Crystal  Symmetry  System  Functional  Remark  Result
geikielite (MgTiO3)  -  -1.5% strain applied along the [0001] axis  r2SCAN  -  energy relative to the unstrained cell 1.959 meV/atom; uniaxial stress, positive in tension -3.778 GPa
CuZnHgBS4  I-4  -  SevenNet-l3i5 (machine-learned potential)  -  elastic constant C44 37.51 GPa; highest zone-centre vibration of the computed cell 569.7 cm⁻¹; Poisson's ratio (Hill average) 0.327; longitudinal speed of sound in a polycrystal 4.560 km/s; transverse speed of sound in a polycrystal 2.310 km/s; elastic Debye temperature 291.8 K
Sc2SeS  R3m  -  LDA  -  density of states within about 0.4 eV of the Fermi level 0.365 states/eV per atom
intermetallic LaMg2Ag4  I4/mmm  -  PBEsol  -  calculated band gap 0.00 eV
double perovskite NaLa2TaO6  -  under biaxial strain of -0.8% in the (010) plane  PBEsol  -  static dielectric constant 27.0
intermetallic TaAgZnIn  P4mm  -  HSE06  -  bulk modulus 118 GPa
Cd4S3Te  Cm  -  PET-OMAD-S (machine-learned potential)  without LO-TO splitting  highest zone-center phonon frequency 278 cm-1
HgGaBr4  P-1  on the lattice of HgGaCl4  r2SCAN+D3(BJ)  without LO-TO splitting  highest zone-center phonon frequency 304 cm-1